Computed values

Formula & Functional & Remark & Decadic logarithm of the forward rate coefficient in s⁻¹ at 200 °C & Decadic logarithm of the forward rate coefficient in s⁻¹ at 300 °C & Decadic logarithm of the forward rate coefficient in s⁻¹ at 400 °C & 300 °C reverse rate constant per site at unit coverages, log10(k/s⁻¹) \\
\hline
decomposition of adsorbed CCHC(C)CHCHCC to adsorbed CCHCHC(C)CHC and adsorbed atomic carbon on the Ru(0001) surface & harmonic transition-state theory on optB88-vdW//rev-vdW-DF2 & the same calculation in rev-vdW-DF2 missed its lab check on barriers & 3.8 & 5.5 & 6.6 & 0.6 \\